Computed values

crystal & symmetry & system & functional & electron affinity [eV] \\
\hline
ZnCdMgTe₃(010) surface & Imm2 & 11.2 Å film & r²SCAN+rVV10 & 3.44 \\
Ge₅SSe₃Te(112̄0) surface & R3m & 5.9 Å film & DFT-r2SCAN & 4.28 \\
BiCuSeTe & R3̄m & nanosheet, 1 layer & HSE06+D3 & 4.43 \\
Al₂GaInO₆(001) surface & C2/c & 10.4 Å film & DFT (LDA) & 5.66 \\
SnMgNa₂Se₄(100) surface & I4̄ & 10.3 Å film & DFT-r2SCAN & 4.10 \\
TlYSSe(112̄0) surface & P6₃mc & 10.1 Å film & TM & 2.47 \\
AlGaIn₂Te₄(100) surface & C2 & 7.0 Å film & DFT-r2SCAN & 3.87 \\
Sn₅SSe₄(100) surface & I4/mmm & 4.2 Å film & DFT-r2SCAN & 3.60 \\
PbFrCO₃F(112̄0) surface & P6̄m2 & 10.8 Å film & DFT-HSE06 & 1.47 \\
GaInS₂Se & Cmc2₁ & nanosheet, 3 layers & r²SCAN+D3(BJ) & 4.57 \\
Cd₂OSe(110) surface & I4̄2d & 5.9 Å film & HISS & 4.00 \\
HgP₂(100) surface & Pna2₁ & 19.6 Å film & GAM & 3.34 \\
Zn₂CdMg₂Te₅(100) surface & I4̄m2 & 6.7 Å film & DFT-HSE06 & 3.31 \\
Rb₂Te₅(001) surface & C2/m & 10.2 Å film & vdW-DF2 & 3.00 \\
cesium hexafluoroaurate(112̄0) surface & R3̄m & 12.1 Å film & DFT-HSE06 & 5.78 \\
LaBS₃(100) surface & P2₁/m & 20.1 Å film & DFT-PBEsol & 4.17 \\